DFT results

| Compound | Case | Theory | Remark | Result |
|---|---|---|---|---|
| a free-standing (001) film of 6 cation layers cut from monoclinic (P21/c) HfO2 | with 4 H2O taken up on each face per 26 Å² cell | r²SCAN+rVV10 | not checked against measurements | mean cation q_Bader (cation layer 1 from the surface, two-face average) 2.66 e; mean cation q_Bader (cation layer 2 from the surface, two-face average) 2.65 e; mean cation q_Bader (cation layer 3 from the surface, two-face average) 2.65 e |
| free-standing Hf0.5Zr0.5O2 slab (parent phase: polar orthorhombic Pca21, orientation: (011), cation layers: 8) | polar axis c, Hf and Zr in alternate planes, at +3% biaxial strain, bare, faces named by its polarization as cut | r²SCAN+rVV10 | not checked against measurements; the film left that phase as it relaxed, and what it became depends on the search | mean QTAIM charge of the cations in cation plane 1 from the surface at the positive end of the polarization 2.61 e; mean QTAIM charge of the cations in cation plane 2 from the surface at the positive end of the polarization 2.63 e; mean QTAIM charge of the cations in cation plane 3 from the surface at the positive end of the polarization 2.65 e; mean QTAIM charge of the cations in cation plane 4 from the surface at the positive end of the polarization 2.65 e; mean QTAIM charge of the cations in cation plane 5 from the surface at the positive end of the polarization 2.65 e; mean QTAIM charge of the cations in cation plane 6 from the surface at the positive end of the polarization 2.65 e |
| freestanding ZrO2 membrane with (001) faces and 6 cation layers, derived from the tetragonal P42/nmc polymorph | 1 oxygen per 26 Å² of each face exchanged for 2 fluorine apiece, indices for lattice parameters 3.6, 3.6 and 5.2 Å | r²SCAN+rVV10 | not checked against measurements; the film left that phase as it relaxed, and what it became depends on the search | mean cation q_Bader (cation layer 1 from the surface, two-face average) 2.69 e; mean cation q_Bader (cation layer 2 from the surface, two-face average) 2.68 e; mean cation q_Bader (cation layer 3 from the surface, two-face average) 2.68 e |